| compound | space group | method | result |
|---|---|---|---|
| CuHgAlTe3 | C222 | r²SCAN+rVV10 | net magnetic moment μ 0.00 μB/atom |
| tetragonal AlZnPt6 | #123 | r2SCAN | shear elastic modulus 88 GPa; Young's modulus E 236 GPa |